Compound & System & Functional & Remark & Average V–ligand bond length [Å] & min. V bond length [Å] & V effective coordination number & Maximum deviation of vanadium from its ideal crystallographic position [Å] & Average Ti–ligand bond length [Å] & min. Ti bond length [Å] \\
\hline
TiO2 in the rutile structure with 4 V in place of Ti and 1 vacant Ti site for every 16 formula units & stress-free C2 structure, lowest-energy arrangement identified & r²SCAN+rVV10 & not checked against measurements & 1.760 & 1.639 & 3.7 & 0.26 & 1.946 & 1.850 \\